Relaxed structures from a DFT study of the reaction N-H* + SiMe(OMe)3 → N-SiMe(OMe)2* + MeOH (first ligand exchange) on β-Si3N4(0001) with 6.0 NH2 and 6.0 NH per nm²

They can include metastable forms, forms that only their symmetry keeps from distorting, and reference structures, such as a clean host or a free molecule. Many lattices were held, and may come from another functional. Learned potentials proposed many of the starting structures, and made any amorphous part.

A slab (4 C, 57 H, 69 N, 3 O and 46 Si atoms), relaxed in r2SCAN+rVV10 with the first 60 atoms held:
179
Lattice="13.1581 0 0 -6.5791 11.3953 0 0 0 27.5" pbc="T T F"
H 10.907 0.976 6
H 6.859 1.361 6
H 1.971 1.461 6
H 4.328 4.775 6
H 0.28 5.159 6
H 8.55 5.26 6
H -2.251 8.573 6
H 6.859 8.958 6
H 1.971 9.058 6
H 4.546 1.866 6.36
H -0.657 2.727 6.36
H 9.269 3.005 6.359
H -2.033 5.664 6.36
H 5.922 6.525 6.36
H 2.689 6.803 6.359
H 4.546 9.463 6.36
H -0.657 10.323 6.36
H -3.89 10.602 6.359
N 8.772 0 7.197
Si 10.487 0.212 7.197
Si 7.731 1.379 7.197
Si 1.52 2.207 7.197
N -0.203 2.392 7.197
N 4.609 2.426 7.197
N 8.752 2.779 7.197
N 2.193 3.798 7.197
Si 3.908 4.011 7.197
Si 1.152 5.177 7.197
Si 8.099 6.006 7.197
N -1.97 6.225 7.197
N 6.376 6.191 7.197
N 2.173 6.577 7.197
N -4.386 7.597 7.197
Si -2.672 7.809 7.197
Si 7.731 8.975 7.197
Si 1.52 9.804 7.197
N -0.203 9.989 7.197
N 4.609 10.023 7.197
N -4.406 10.375 7.197
N 4.386 0 8.649
N 10.985 1.02 8.649
N 1.97 1.372 8.649
N 6.783 1.406 8.649
Si 5.059 1.591 8.649
Si -1.152 2.42 8.649
Si 9.251 3.586 8.649
N -2.193 3.799 8.649
N 4.406 4.818 8.649
N 0.203 5.205 8.649
N 8.549 5.171 8.649
Si -1.52 5.389 8.649
Si 5.427 6.218 8.649
Si 2.672 7.384 8.649
N 4.386 7.597 8.649
N -2.173 8.617 8.649
N 1.97 8.969 8.649
N 6.782 9.003 8.649
Si 5.059 9.188 8.649
Si -1.152 10.017 8.649
Si -3.908 11.183 8.649
N 8.77 0 10.126
Si 10.491 0.203 10.1
Si 7.737 1.393 10.105
Si 1.506 2.208 10.102
N -0.219 2.392 10.094
N 4.619 2.412 10.097
N 8.759 2.793 10.094
N 2.193 3.799 10.132
Si 3.914 3.997 10.101
Si 1.158 5.187 10.101
Si 8.087 6.007 10.101
N -1.962 6.212 10.093
N 6.361 6.19 10.094
N 2.181 6.59 10.092
N -4.386 7.597 10.127
Si -2.666 7.797 10.102
Si 7.74 8.987 10.101
Si 1.506 9.808 10.092
N -0.218 9.986 10.096
N 4.615 10.009 10.101
N -4.399 10.391 10.095
N 10.978 1.012 11.548
Si 2.674 7.393 11.547
N 1.967 8.975 11.547
N 4.388 0.001 11.649
N 1.953 1.379 11.556
N 6.799 1.419 11.56
Si 5.082 1.588 11.562
Si -1.165 2.41 11.554
Si 9.245 3.6 11.557
N -2.193 3.8 11.645
N 4.408 4.804 11.553
N 0.214 5.222 11.554
N 8.533 5.175 11.554
Si -1.507 5.386 11.554
Si 5.42 6.203 11.555
N -2.172 8.6 11.554
N 6.798 9.01 11.556
Si 5.08 9.184 11.561
Si -1.167 10.004 11.556
Si -3.91 11.203 11.556
N 4.39 7.595 11.655
N -0.157 2.421 12.934
N 4.571 2.461 12.939
N 8.749 2.73 12.938
N 6.425 6.215 12.937
N -2.014 6.252 12.936
N 2.179 6.523 12.934
N -0.155 9.991 12.932
N 4.572 10.07 12.93
N -4.404 10.328 12.938
Si 10.482 0.245 13.02
Si 7.712 1.375 13.041
Si 1.538 2.211 13.02
Si 3.897 4.025 13.016
Si 1.139 5.161 13.017
Si 8.121 6.006 13.017
Si -2.675 7.826 13.024
Si 7.734 8.961 13.014
Si 1.528 9.848 12.966
N 8.775 0.005 13.167
N 2.192 3.803 13.179
N -4.384 7.596 13.175
H 4.189 1.827 13.642
H 9.497 2.69 13.633
H -0.505 3.086 13.625
H -2.435 5.62 13.618
H 2.956 6.411 13.591
H 6.074 6.883 13.623
H -3.641 10.275 13.616
H -0.507 10.586 13.683
H 4.557 9.547 13.799
N 10.903 1.138 14.426
N 6.747 1.293 14.448
N 2.101 1.384 14.427
N 4.324 4.947 14.419
N 0.146 5.111 14.426
N 8.68 5.182 14.427
H 1.343 8.085 14.438
H 2.904 8.516 14.353
N -2.253 8.72 14.431
N 6.746 8.905 14.437
H -0.547 5.837 14.546
N 1.965 8.898 14.451
H 1.803 0.427 14.559
H 11.883 1.338 14.575
H 8.37 4.231 14.577
H 5.309 5.132 14.561
H 6.101 2.036 14.663
H -1.289 8.923 14.674
H 6.232 9.736 14.699
H 7.223 8.53 15.247
H 10.473 0.742 15.254
H 7.179 0.882 15.27
H 2.038 1.916 15.286
H 3.888 4.619 15.271
H 0.636 4.917 15.29
H 8.647 5.726 15.278
H -2.781 8.469 15.257
O 0.234 9.782 15.86
O 3.691 9.635 15.973
Si 1.933 9.656 16.213
H -1.605 10.559 16.303
O 1.906 11.256 16.746
C -0.693 10.236 16.818
H 5.491 10.05 16.88
H 4.978 8.35 16.965
C 4.619 9.389 16.998
H 10.459 0.391 17.199
H 2.516 7.467 17.255
H -0.306 11.082 17.396
C 9.427 0.544 17.535
H 9.206 1.615 17.487
C 1.849 8.296 17.516
H -0.964 9.433 17.523
H 0.837 7.899 17.622
H 4.215 9.568 18.002
H 2.164 8.645 18.505
H 9.369 0.227 18.586

A slab (4 C, 57 H, 69 N, 3 O and 46 Si atoms), relaxed in r2SCAN+rVV10 with the first 60 atoms held:
179
Lattice="13.1581 0 0 -6.5791 11.3953 0 0 0 27.5" pbc="T T F"
H 10.907 0.976 6
H 6.859 1.361 6
H 1.971 1.461 6
H 4.328 4.775 6
H 0.28 5.159 6
H 8.55 5.26 6
H -2.251 8.573 6
H 6.859 8.958 6
H 1.971 9.058 6
H 4.546 1.866 6.36
H -0.657 2.727 6.36
H 9.269 3.005 6.359
H -2.033 5.664 6.36
H 5.922 6.525 6.36
H 2.689 6.803 6.359
H 4.546 9.463 6.36
H -0.657 10.323 6.36
H -3.89 10.602 6.359
N 8.772 0 7.197
Si 10.487 0.212 7.197
Si 7.731 1.379 7.197
Si 1.52 2.207 7.197
N -0.203 2.392 7.197
N 4.609 2.426 7.197
N 8.752 2.779 7.197
N 2.193 3.798 7.197
Si 3.908 4.011 7.197
Si 1.152 5.177 7.197
Si 8.099 6.006 7.197
N -1.97 6.225 7.197
N 6.376 6.191 7.197
N 2.173 6.577 7.197
N -4.386 7.597 7.197
Si -2.672 7.809 7.197
Si 7.731 8.975 7.197
Si 1.52 9.804 7.197
N -0.203 9.989 7.197
N 4.609 10.023 7.197
N -4.406 10.375 7.197
N 4.386 0 8.649
N 10.985 1.02 8.649
N 1.97 1.372 8.649
N 6.783 1.406 8.649
Si 5.059 1.591 8.649
Si -1.152 2.42 8.649
Si 9.251 3.586 8.649
N -2.193 3.799 8.649
N 4.406 4.818 8.649
N 0.203 5.205 8.649
N 8.549 5.171 8.649
Si -1.52 5.389 8.649
Si 5.427 6.218 8.649
Si 2.672 7.384 8.649
N 4.386 7.597 8.649
N -2.173 8.617 8.649
N 1.97 8.969 8.649
N 6.782 9.003 8.649
Si 5.059 9.188 8.649
Si -1.152 10.017 8.649
Si -3.908 11.183 8.649
Si 10.491 0.202 10.102
Si 7.738 1.389 10.102
Si 1.504 2.209 10.101
N -0.22 2.391 10.095
N 4.616 2.414 10.093
N 8.763 2.789 10.09
N 2.191 3.8 10.13
Si 3.912 3.998 10.099
Si 1.159 5.191 10.102
Si 8.085 6.006 10.099
N -1.96 6.212 10.093
N 6.359 6.189 10.094
N 2.183 6.593 10.099
N -4.387 7.596 10.123
Si -2.666 7.797 10.1
Si 7.739 8.986 10.098
Si 1.507 9.802 10.107
N -0.217 9.985 10.094
N 4.614 10.009 10.095
N -4.402 10.39 10.092
N 2.192 11.393 10.13
N 8.533 5.17 11.547
N -2.174 8.602 11.55
N 6.794 9.012 11.549
N 4.383 0.002 11.639
N 10.984 1.003 11.556
N 1.951 1.379 11.554
N 6.795 1.423 11.553
Si 5.077 1.586 11.554
Si -1.165 2.405 11.557
Si 9.252 3.599 11.551
N -2.188 3.8 11.644
N 4.404 4.804 11.554
N 0.218 5.225 11.558
Si -1.503 5.388 11.556
Si 5.418 6.203 11.557
Si 2.67 7.399 11.562
N 1.955 8.972 11.574
Si 5.077 9.185 11.554
Si -1.168 10.006 11.551
Si -3.913 11.202 11.551
N 4.389 7.596 11.66
N -0.161 2.411 12.94
N 4.563 2.453 12.933
N 8.76 2.723 12.927
N 6.422 6.204 12.941
N -2.008 6.258 12.937
N -0.167 10.012 12.926
N 4.573 10.064 12.932
N -4.41 10.328 12.93
Si 10.468 0.234 13.024
Si 7.719 1.371 13.02
Si 1.533 2.206 13.019
Si 3.893 4.017 13.01
Si 1.14 5.161 13.023
Si 8.121 6.001 13.009
N 2.181 6.528 12.958
Si -2.684 7.827 13.014
Si 7.73 8.96 13.005
Si 1.521 9.819 13.028
N 8.763 0 13.169
N 2.188 3.799 13.18
N 8.769 7.59 13.153
H 4.177 1.818 13.632
H 9.51 2.68 13.619
H -0.514 3.069 13.635
H -2.429 5.625 13.618
H 2.97 6.413 13.599
H 6.103 6.912 13.604
H -3.648 10.268 13.609
H 4.277 9.44 13.674
H -0.536 10.609 13.665
N 10.879 1.119 14.445
N 6.744 1.338 14.436
N 2.099 1.376 14.428
N 4.332 4.927 14.417
N 0.14 5.1 14.429
N 8.696 5.172 14.411
H 1.741 7.974 14.365
N -2.311 8.729 14.428
N 6.756 8.869 14.421
H 5.317 5.131 14.529
N 1.936 8.971 14.518
H 1.779 0.423 14.551
H 11.858 1.286 14.635
H 6.121 2.115 14.604
H 8.39 4.22 14.561
H -0.534 5.841 14.564
H 6.081 9.583 14.65
H -1.369 8.991 14.687
H -2.846 8.46 15.243
H 10.385 0.774 15.261
H 7.241 1.05 15.27
H 2.007 1.908 15.284
H 3.928 4.571 15.275
H 0.62 4.864 15.288
H 8.689 5.712 15.266
H 7.246 8.563 15.25
H 3.73 8.582 15.426
O -0.162 9.988 15.89
H 5.592 7.057 15.994
Si 1.413 9.541 16.057
O 4.348 8.722 16.168
H -1.777 11.147 16.336
O 2.189 10.924 16.494
C 4.811 7.471 16.643
H 4.002 6.735 16.717
C -0.913 10.71 16.844
H 1.221 7.263 16.965
H 6.258 0.124 17.291
C 1.488 8.24 17.383
H 3.998 10.698 17.48
H 5.226 7.634 17.642
H -1.266 10.049 17.647
C 3.004 11.124 17.639
H 9.667 0.806 17.807
H 2.469 8.155 17.85
H 0.754 8.464 18.164
H 2.564 10.668 18.533

A slab (4 C, 57 H, 69 N, 3 O and 46 Si atoms), relaxed in r2SCAN+rVV10 with the first 60 atoms held:
179
Lattice="13.1581 0 0 -6.5791 11.3953 0 0 0 27.5" pbc="T T F"
H 10.907 0.976 6
H 6.859 1.361 6
H 1.971 1.461 6
H 4.328 4.775 6
H 0.28 5.159 6
H 8.55 5.26 6
H -2.251 8.573 6
H 6.859 8.958 6
H 1.971 9.058 6
H 4.546 1.866 6.36
H -0.657 2.727 6.36
H 9.269 3.005 6.359
H -2.033 5.664 6.36
H 5.922 6.525 6.36
H 2.689 6.803 6.359
H 4.546 9.463 6.36
H -0.657 10.323 6.36
H -3.89 10.602 6.359
N 8.772 0 7.197
Si 10.487 0.212 7.197
Si 7.731 1.379 7.197
Si 1.52 2.207 7.197
N -0.203 2.392 7.197
N 4.609 2.426 7.197
N 8.752 2.779 7.197
N 2.193 3.798 7.197
Si 3.908 4.011 7.197
Si 1.152 5.177 7.197
Si 8.099 6.006 7.197
N -1.97 6.225 7.197
N 6.376 6.191 7.197
N 2.173 6.577 7.197
N -4.386 7.597 7.197
Si -2.672 7.809 7.197
Si 7.731 8.975 7.197
Si 1.52 9.804 7.197
N -0.203 9.989 7.197
N 4.609 10.023 7.197
N -4.406 10.375 7.197
N 4.386 0 8.649
N 10.985 1.02 8.649
N 1.97 1.372 8.649
N 6.783 1.406 8.649
Si 5.059 1.591 8.649
Si -1.152 2.42 8.649
Si 9.251 3.586 8.649
N -2.193 3.799 8.649
N 4.406 4.818 8.649
N 0.203 5.205 8.649
N 8.549 5.171 8.649
Si -1.52 5.389 8.649
Si 5.427 6.218 8.649
Si 2.672 7.384 8.649
N 4.386 7.597 8.649
N -2.173 8.617 8.649
N 1.97 8.969 8.649
N 6.782 9.003 8.649
Si 5.059 9.188 8.649
Si -1.152 10.017 8.649
Si -3.908 11.183 8.649
N 8.772 0 10.129
Si 10.493 0.2 10.101
Si 7.738 1.391 10.102
Si 1.506 2.207 10.101
N -0.219 2.392 10.093
N 4.617 2.413 10.093
N 8.76 2.793 10.095
N 2.193 3.798 10.134
Si 3.914 3.998 10.101
Si 1.159 5.189 10.101
Si 8.085 6.005 10.102
N -1.962 6.212 10.094
N 6.36 6.189 10.095
N 2.181 6.59 10.094
N -4.385 7.596 10.134
Si -2.664 7.797 10.102
Si 7.739 8.987 10.101
Si 1.505 9.805 10.1
N -0.219 9.989 10.094
N 4.618 10.01 10.093
N -4.399 10.389 10.094
N 4.387 0 11.646
N 10.994 1.001 11.555
N 1.948 1.374 11.556
N 6.795 1.424 11.556
Si 5.075 1.588 11.554
Si -1.163 2.408 11.554
Si 9.248 3.599 11.557
N -2.192 3.799 11.645
N 4.411 4.801 11.555
N 0.215 5.219 11.555
N 8.53 5.172 11.557
Si -1.504 5.385 11.554
Si 5.415 6.207 11.555
Si 2.665 7.401 11.555
N 4.385 7.596 11.645
N -2.166 8.599 11.557
N 1.95 8.973 11.552
N 6.795 9.017 11.555
Si 5.074 9.183 11.553
Si -1.161 10.006 11.557
Si -3.911 11.199 11.555
N -0.16 2.424 12.937
N 4.544 2.448 12.931
N 8.766 2.719 12.94
N -2.02 6.248 12.937
N 6.421 6.224 12.937
N 2.172 6.524 12.936
N -0.156 10.018 12.941
N 4.559 10.043 12.935
N -4.399 10.319 12.937
Si 10.479 0.224 13.017
Si 7.725 1.362 13.021
Si 1.533 2.211 13.017
Si 3.892 4.026 13.015
Si 1.142 5.164 13.018
Si 8.115 6.008 13.018
Si -2.68 7.822 13.018
Si 7.726 8.959 13.015
Si 1.54 9.807 13.016
N 8.775 0 13.171
N 2.188 3.8 13.183
N -4.385 7.596 13.186
H 4.112 1.814 13.605
H 9.53 2.659 13.615
H -0.498 3.106 13.618
H -2.441 5.614 13.617
H 2.924 6.488 13.625
H 6.082 6.903 13.62
H 4.121 9.406 13.603
H -3.636 10.267 13.615
H -0.482 10.714 13.616
N 10.928 1.1 14.439
N 6.71 1.312 14.414
N 2.096 1.374 14.422
H 6.001 2.035 14.447
N 4.342 4.924 14.424
N 0.139 5.096 14.425
N 8.671 5.168 14.426
N -2.234 8.723 14.426
N 6.72 8.907 14.425
N 2.113 8.982 14.417
H 1.792 0.418 14.542
H 11.914 1.318 14.523
H 8.362 4.21 14.533
H 5.327 5.124 14.538
H -1.252 8.938 14.54
H 6.06 9.671 14.513
H -0.531 5.843 14.551
H 1.785 8.045 14.6
H 2.16 9.557 15.248
H 10.582 0.646 15.28
H 7.215 1.277 15.295
H 2.02 1.902 15.281
H 3.938 4.567 15.281
H 0.64 4.895 15.282
H 8.564 5.692 15.285
H -2.644 8.382 15.286
H 7.238 8.769 15.284
H 9.658 2.515 16.239
H 4.481 9.332 16.331
H 0.001 10.515 16.332
O 3.157 10.804 16.85
O 8.125 1.474 17.181
C 9.07 2.544 17.162
H 8.512 3.482 17.202
C 3.918 9.653 17.21
C 0.329 10.375 17.367
H 3.27 8.825 17.52
H 0.495 9.306 17.531
Si 1.861 11.353 17.685
H 9.745 2.494 18.024
H 4.602 9.891 18.028
H -0.49 10.692 18.018
O 2.322 11.323 19.258
H 7.625 1.377 20.053
C 8.052 0.396 20.294
H 0.652 11.089 20.48
H 8.645 0.488 21.206

A slab (4 C, 57 H, 69 N, 3 O and 46 Si atoms), relaxed in r2SCAN+rVV10 with the first 60 atoms held:
179
Lattice="13.1581 0 0 -6.5791 11.3953 0 0 0 27.5" pbc="T T F"
H 10.907 0.976 6
H 6.859 1.361 6
H 1.971 1.461 6
H 4.328 4.775 6
H 0.28 5.159 6
H 8.55 5.26 6
H -2.251 8.573 6
H 6.859 8.958 6
H 1.971 9.058 6
H 4.546 1.866 6.36
H -0.657 2.727 6.36
H 9.269 3.005 6.359
H -2.033 5.664 6.36
H 5.922 6.525 6.36
H 2.689 6.803 6.359
H 4.546 9.463 6.36
H -0.657 10.323 6.36
H -3.89 10.602 6.359
N 8.772 0 7.197
Si 10.487 0.212 7.197
Si 7.731 1.379 7.197
Si 1.52 2.207 7.197
N -0.203 2.392 7.197
N 4.609 2.426 7.197
N 8.752 2.779 7.197
N 2.193 3.798 7.197
Si 3.908 4.011 7.197
Si 1.152 5.177 7.197
Si 8.099 6.006 7.197
N -1.97 6.225 7.197
N 6.376 6.191 7.197
N 2.173 6.577 7.197
N -4.386 7.597 7.197
Si -2.672 7.809 7.197
Si 7.731 8.975 7.197
Si 1.52 9.804 7.197
N -0.203 9.989 7.197
N 4.609 10.023 7.197
N -4.406 10.375 7.197
N 4.386 0 8.649
N 10.985 1.02 8.649
N 1.97 1.372 8.649
N 6.783 1.406 8.649
Si 5.059 1.591 8.649
Si -1.152 2.42 8.649
Si 9.251 3.586 8.649
N -2.193 3.799 8.649
N 4.406 4.818 8.649
N 0.203 5.205 8.649
N 8.549 5.171 8.649
Si -1.52 5.389 8.649
Si 5.427 6.218 8.649
Si 2.672 7.384 8.649
N 4.386 7.597 8.649
N -2.173 8.617 8.649
N 1.97 8.969 8.649
N 6.782 9.003 8.649
Si 5.059 9.188 8.649
Si -1.152 10.017 8.649
Si -3.908 11.183 8.649
N 8.773 -0.001 10.132
Si 10.494 0.2 10.102
Si 7.739 1.389 10.101
Si 1.506 2.208 10.101
N -0.219 2.391 10.094
N 4.617 2.412 10.094
N 8.76 2.791 10.094
N 2.193 3.798 10.13
Si 3.914 3.998 10.102
Si 1.159 5.189 10.1
Si 8.085 6.007 10.101
N -1.963 6.212 10.093
N 6.36 6.19 10.094
N 2.181 6.591 10.093
N -4.385 7.597 10.133
Si -2.664 7.798 10.102
Si 7.739 8.988 10.101
Si 1.506 9.804 10.101
N -0.219 9.99 10.094
N 4.619 10.01 10.095
N -4.398 10.39 10.095
N 4.386 0.002 11.647
N 10.993 1.001 11.557
N 1.952 1.376 11.555
N 6.796 1.42 11.555
Si 5.076 1.589 11.556
Si -1.161 2.408 11.557
Si 9.246 3.601 11.555
N -2.193 3.797 11.646
N 4.413 4.797 11.555
N 0.213 5.218 11.552
N 8.533 5.174 11.554
Si -1.506 5.384 11.553
Si 5.415 6.203 11.557
Si 2.667 7.4 11.554
N -2.164 8.599 11.557
N 1.95 8.972 11.555
N 6.796 9.017 11.556
Si 5.075 9.183 11.556
Si -1.162 10.007 11.555
Si -3.911 11.2 11.556
N 4.387 7.596 11.65
N -0.155 2.424 12.939
N 4.568 2.455 12.938
N 8.756 2.725 12.938
N -2.022 6.245 12.936
N 6.427 6.218 12.934
N 2.179 6.518 12.934
N -0.158 10.022 12.938
N 4.561 10.047 12.939
N -4.401 10.321 12.938
Si 10.477 0.226 13.018
Si 7.725 1.364 13.018
Si 1.54 2.213 13.017
Si 3.9 4.026 13.024
Si 1.143 5.159 13.012
Si 8.119 6.007 13.016
Si -2.678 7.822 13.018
Si 7.728 8.958 13.016
Si 1.536 9.808 13.018
N 8.773 0.001 13.182
N 2.195 3.801 13.178
N -4.382 7.596 13.183
H 4.154 1.823 13.625
H 9.516 2.675 13.618
H -0.488 3.106 13.623
H -2.458 5.611 13.609
H 2.957 6.444 13.593
H 6.087 6.894 13.619
H 4.118 9.415 13.608
H -3.641 10.272 13.618
H -0.492 10.711 13.614
N 10.92 1.126 14.427
N 6.723 1.294 14.425
N 2.102 1.376 14.422
N 4.334 4.926 14.419
N 0.144 5.098 14.423
N 8.681 5.175 14.423
N -2.23 8.72 14.425
N 6.724 8.891 14.426
N 2.102 8.962 14.408
H 1.788 0.423 14.549
H 11.901 1.342 14.548
H -0.556 5.827 14.492
H 1.832 7.994 14.512
H -1.25 8.947 14.535
H 6.053 9.642 14.534
H 6.057 2.043 14.562
H 8.371 4.221 14.554
H 5.301 5.148 14.599
H 10.503 0.786 15.284
H 7.217 1.071 15.28
H 2.029 1.913 15.275
H 3.768 4.843 15.253
H 0.704 5.052 15.267
H 8.615 5.71 15.279
H -2.632 8.376 15.288
H 7.242 8.735 15.282
H 2.075 9.448 15.294
H 4.263 7.628 15.519
H 0.024 7.303 16.378
C 4.262 7.597 16.611
H 1.118 3.518 16.87
O 2.383 5.167 16.874
H 4.734 6.663 16.937
H 4.842 8.444 16.988
H 2.858 3.182 17.056
O 2.929 7.716 17.097
C 2.049 3.863 17.336
C 0.207 7.049 17.426
H -0.48 6.246 17.708
Si 1.96 6.55 17.673
H -0.028 7.924 18.037
H 1.927 3.84 18.425
O 2.163 6.296 19.279
H 3.936 5.195 19.385
H 4.1 6.945 19.678
C 3.453 6.074 19.83
H 3.341 5.903 20.903

A slab (4 C, 57 H, 69 N, 3 O and 46 Si atoms), relaxed in r2SCAN+rVV10 with the first 60 atoms held:
179
Lattice="13.1581 0 0 -6.5791 11.3953 0 0 0 27.5" pbc="T T F"
H 10.907 0.976 6
H 6.859 1.361 6
H 1.971 1.461 6
H 4.328 4.775 6
H 0.28 5.159 6
H 8.55 5.26 6
H -2.251 8.573 6
H 6.859 8.958 6
H 1.971 9.058 6
H 4.546 1.866 6.36
H -0.657 2.727 6.36
H 9.269 3.005 6.359
H -2.033 5.664 6.36
H 5.922 6.525 6.36
H 2.689 6.803 6.359
H 4.546 9.463 6.36
H -0.657 10.323 6.36
H -3.89 10.602 6.359
N 8.772 0 7.197
Si 10.487 0.212 7.197
Si 7.731 1.379 7.197
Si 1.52 2.207 7.197
N -0.203 2.392 7.197
N 4.609 2.426 7.197
N 8.752 2.779 7.197
N 2.193 3.798 7.197
Si 3.908 4.011 7.197
Si 1.152 5.177 7.197
Si 8.099 6.006 7.197
N -1.97 6.225 7.197
N 6.376 6.191 7.197
N 2.173 6.577 7.197
N -4.386 7.597 7.197
Si -2.672 7.809 7.197
Si 7.731 8.975 7.197
Si 1.52 9.804 7.197
N -0.203 9.989 7.197
N 4.609 10.023 7.197
N -4.406 10.375 7.197
N 4.386 0 8.649
N 10.985 1.02 8.649
N 1.97 1.372 8.649
N 6.783 1.406 8.649
Si 5.059 1.591 8.649
Si -1.152 2.42 8.649
Si 9.251 3.586 8.649
N -2.193 3.799 8.649
N 4.406 4.818 8.649
N 0.203 5.205 8.649
N 8.549 5.171 8.649
Si -1.52 5.389 8.649
Si 5.427 6.218 8.649
Si 2.672 7.384 8.649
N 4.386 7.597 8.649
N -2.173 8.617 8.649
N 1.97 8.969 8.649
N 6.782 9.003 8.649
Si 5.059 9.188 8.649
Si -1.152 10.017 8.649
Si -3.908 11.183 8.649
N 8.773 0 10.131
Si 10.494 0.2 10.101
Si 7.739 1.389 10.102
Si 1.506 2.208 10.101
N -0.218 2.393 10.092
N 4.618 2.412 10.095
N 8.759 2.792 10.094
N 2.193 3.798 10.133
Si 3.915 3.998 10.101
Si 1.16 5.189 10.101
Si 8.085 6.006 10.101
N -1.962 6.212 10.094
N 6.361 6.19 10.094
N 2.182 6.589 10.092
N -4.386 7.596 10.133
Si -2.665 7.798 10.101
Si 7.738 8.987 10.101
Si 1.506 9.804 10.101
N -0.219 9.99 10.094
N 4.618 10.01 10.094
N -4.399 10.389 10.095
N 4.385 0.001 11.648
N 10.993 1.004 11.554
N 1.95 1.375 11.556
N 6.795 1.418 11.556
Si 5.077 1.587 11.556
Si -1.163 2.411 11.552
Si 9.246 3.599 11.558
N -2.194 3.8 11.646
N 4.414 4.8 11.555
N 0.215 5.219 11.554
N 8.531 5.173 11.556
Si -1.505 5.386 11.555
Si 5.417 6.207 11.555
Si 2.668 7.401 11.552
N 4.387 7.597 11.647
N -2.169 8.601 11.555
N 1.95 8.97 11.553
N 6.794 9.018 11.555
Si 5.074 9.186 11.558
Si -1.163 10.007 11.555
Si -3.912 11.198 11.557
N -0.154 2.439 12.932
N 4.565 2.452 12.939
N 8.757 2.72 12.939
N 6.422 6.219 12.937
N -2.018 6.251 12.937
N 2.182 6.515 12.929
N -0.159 10.017 12.936
N 4.561 10.048 12.94
N -4.406 10.323 12.941
Si 10.476 0.229 13.018
Si 7.727 1.357 13.018
Si 1.539 2.212 13.016
Si 3.901 4.025 13.017
Si 1.148 5.16 13.014
Si 8.117 6.008 13.016
Si -2.683 7.824 13.016
Si 7.721 8.96 13.017
Si 1.536 9.801 13.02
N 2.197 3.798 13.184
N -4.387 7.598 13.181
N 2.194 11.389 13.177
H 4.146 1.818 13.621
H 9.515 2.66 13.622
H -0.481 3.14 13.6
H -2.444 5.617 13.615
H 2.942 6.466 13.609
H 6.088 6.909 13.612
H 4.13 9.416 13.617
H -3.644 10.268 13.618
H -0.494 10.697 13.62
N 10.928 1.146 14.411
N 6.726 1.288 14.427
N 2.094 1.375 14.423
H 11.906 1.413 14.413
N 4.342 4.933 14.422
N 0.145 5.097 14.421
N 8.68 5.174 14.421
N -2.241 8.727 14.424
N 2.089 8.949 14.41
N 6.72 8.875 14.424
H 1.791 0.417 14.544
H 8.385 4.215 14.545
H 5.323 5.143 14.548
H -0.53 5.842 14.537
H 1.772 7.993 14.507
H -1.258 8.934 14.547
H 6.065 2.041 14.561
H 6.046 9.61 14.593
H 10.716 0.645 15.269
H 7.239 1.087 15.276
H 2.025 1.905 15.282
H 3.917 4.608 15.281
H 0.646 4.915 15.28
H 8.619 5.701 15.282
H -2.659 8.388 15.281
H 7.217 8.623 15.268
H 2.043 9.441 15.295
H 4.137 7.717 15.796
H -0.121 0.547 16.397
O 4.969 10.588 16.721
C 4.34 7.745 16.87
H 9.051 0.481 17.025
H 5.363 7.387 17.027
H 7.024 10.372 16.994
C 6.233 11.125 17.086
O 2.532 9.818 17.349
H 3.656 7.044 17.358
Si 4.119 9.45 17.523
H 0.937 11.089 17.477
C 2.014 11.107 17.658
H 12.796 0.105 18.113
H 2.194 11.365 18.708
O 4.586 9.605 19.089
H 4.464 7.76 20.047
H 2.966 8.724 20.07
C 4.061 8.777 20.115
H 4.35 9.203 21.079
